DFT results

1. intermetallic IrRhPd (P-3m1, no. 164): GGA-PBEsol volume 14.0 Å3/atom
2. intermetallic Au6AgIn2 (P42/mnm, no. 136), (100) slab, 17.8 Å thin film: GGA-PBEsol theoretical bandgap energy 0.00 eV
3. intermetallic ZrIrSn (P-62c, no. 190), Al on the Sn site (Al_Sn), on 1 of 12 sublattice sites: optB88-vdW density of states within about 0.4 eV of the Fermi energy 0.394 states/eV per atom
4. intermetallic BaLa2Zn3 (P4/mmm, no. 123): PET-OMAD-S (machine-learned potential) (remark: doubtful: it relaxed to a cell whose proportions differ from the given one's by over 8%) K0 40 GPa
5. Mg3Y3Rh2Zn (P31m), Ti substituting for Y, 1 in 9: r²SCAN lattice parameter along the a axis 7.389 Å, lattice parameter c 3.951 Å, average distance from the dopant site to its 11 nearest neighbors 3.008 Å, relative change in mean atomic volume -2.227 %
6. TmMn2Ge2 (I4/mmm): MS-PBEl magnetic moment 1.24 μB per atom
7. scandium indium nitride (Sc2InN3) (Pmmn, no. 59), (010) slab, 4.5 Å thin film: HSE surface energy γ 1.09 J/m²
8. intermetallic YRhBi2 (P4/nmm, no. 129): r²SCAN lattice parameter along the a axis 4.563 Å, lattice parameter c 9.492 Å
9. intermetallic Mg2AuAg (Fm-3m, no. 225), (110) slab, 11.5 Å thin film: HSE theoretical bandgap energy 0.00 eV
10. ruthenium niobium oxide (RuNbO4) (P-421m, no. 113), (001) slab, 11.5 Å thin film: HSE (remark: doubtful) theoretical bandgap energy 0.43 eV
11. Ge2 Pt3 Si2 (P-1, no. 2), In on the Ge site (In_Ge), on 1 of 10 sublattice sites: PET-MAD-S 1.6 (machine-learned potential) substitutional energy 0.16 eV
12. intermetallic CaRu4Sn6 (I-42m, no. 121), (001) slab, 9.8 Å thin film: rMS-RPBEl work function Φ 4.48 eV
13. intermetallic La3Pd4Zn4 (C2/m, no. 12), Ga on the Zn site (Ga_Zn), on 1 of 12 sublattice sites: HSE substitutional energy -0.46 eV
14. Ge1 Ni3 Pd1 Si3 (R3, no. 146), neutral Pd on the Ni site (Pd_Ni), 32-site supercell: r²SCAN (remark: doubtful: the average over energy may be far from the value at the Fermi level itself, and can even change the other way) density of states within about 0.4 eV of the Fermi energy 0.364 states/eV per atom
15. Ni2SnSb (P-6m2): GGA-PBEsol K0 132 GPa
16. intermetallic Sr5Bi3 (P63/mcm, no. 193), Eu on the Sr site (Eu_Sr) (14-fold site), on 1 of 20 sublattice sites: HISS spin polarization near the Fermi level 1.64 %, maximum local spin moment 7.043 Bohr magnetons
17. C2 La1 Li1 O6 (C2/c, no. 15), Cl on the O site (Cl_O) (site 3 of 3), on 1 of 24 sublattice sites: SOGGA total spin magnetic moment of the cell 1 Bohr magnetons, maximum local spin moment 0.324 Bohr magnetons
18. D019 WCo3 (P63/mmc): r²SCAN density of states within about 0.4 eV of the Fermi energy 0.615 states/eV per atom, spin polarization near the Fermi level -0.85 %, maximum local spin moment 0.588 Bohr magnetons
19. ordered InP0.625As0.25Sb0.125 (Amm2, no. 38), neutral H in an interstitial position (H_i), 32-atom host supercell, chemical potentials taken from the elemental phases: PET-MAD-S 1.6 (machine-learned potential) E_form 0.89 eV
20. hafnium tantalum germanide (HfTa2Ge2) (P4/mbm, no. 127): HSE density of states within about 0.4 eV of the Fermi energy 0.235 states/eV per atom
21. ordered LiMg0.5Cd0.5Bi (P-4m2, no. 115), Ag on the Mg site (Ag_Mg), on 1 of 4 sublattice sites: GGA-PBEsol substitutional energy 1.01 eV
22. intermetallic Co2PdNi2, thin film exposing the (10-11) face, film thickness ~9 Å, plane indexed on the ordered lattice, Pt replacing the outermost Pd atoms: GGA-PBEsol density of states within about 0.2 eV of the Fermi energy 1.305 states/eV per atom, spin polarization near the Fermi level -66.06 %, maximum local spin moment 1.906 Bohr magnetons
23. ordered Hg0.25Zn0.75S (Pm, no. 6): r²SCAN lattice parameter along the a axis 6.756 Å, b 3.878 Å, lattice parameter c 12.85 Å
24. GeSeTe (P21/m), sheet, 1 layer: HSE (remark: doubtful: it includes the strain energy of another functional's geometry) heat of formation -0.06 eV per atom